According to r2SCAN+rVV10, CdTiO3 adopting a defect-pyrochlore lattice (stress-free, space group Fd-3m) (remark: not checked against measurements; the defect-pyrochlore cell is probably only metastable; the defect-pyrochlore cell's phonons weren't tested) has a mean bond length of Cd of 2.418 Å, an effective coordination number of Cd of 6, a mean bond length of Ti of 1.946 Å and an effective coordination number of Ti of 6.
According to r2SCAN+rVV10, w-CdSe with a 180° domain wall on (31-40) (an IDB* with a kink every 3½ cells, whose step moves those kinks) has a mean bond length of Cd (inside a domain) of 2.643 Å, a mean bond length of Cd (at the wall) of 2.645 Å and a mean bond length of Cd (at the moving wall's transition state) of 2.641 Å.
At the r2SCAN+rVV10 level, w-CdS with a 180° domain wall on (10-10) (the zigzag inversion boundary IDB*) shows a mean bond length of Cd (inside a domain) of 2.534 Å, a mean bond length of Cd (at the wall) of 2.533 Å and a mean bond length of Cd (at the moving wall's transition state) of 2.518 Å.
At the r2SCAN+rVV10 level, 4H-structured CdHfO3 (stress-free, space group P1) (remark: not checked against measurements; the 4H hexagonal cell's phonons weren't tested) shows a mean bond length of Cd of 2.261 Å, an effective coordination number of Cd of 4.7, a mean bond length of Hf of 2.082 Å and an effective coordination number of Hf of 5.8.